Simulation summary

MgNi2Al (Fm-3m) by DFT (r2SCAN) -> crystal density 5.586 g/cc, avg. NN distance r_NN 2.535 angstrom, unit-cell edge length a 5.854 angstrom, minimum Ni–neighbor distance d_min 2.535 angstrom
CoFe3VZr (R3m) by DFT (PBEsol) (remark: doubtful) -> crystal density 8.224 g/cc, avg. NN distance r_NN 2.466 angstrom, unit-cell edge length a 4.668 angstrom, length of lattice vector c 11.83 angstrom, average distance from the V site to its 16 nearest neighbors 2.800 angstrom